Computed values

crystal & case & method & remark & Bader charge of the attacked In [e] & Bader charge of the leaving O [e] & Bader charge of the molecule's O [e] & Bader charge of the transferred H [e] \\
\hline
glassy In$_{2}$O$_{3}$ & reaction In-O + H2O → In-OH + H-O of one molecule with one In-O bond, FS of the reaction at a single 2.02 Å bond chosen for low E$_{TS}$, 6 O around the attacked In and 3 In around the leaving O, its other bonds at 98° and 138° to this one & r²SCAN+rVV10 & a learned potential made the glass; other bonds change too; the attacked bond doesn't fully break & 1.92 & -1.32 & -1.34 & 0.65 \\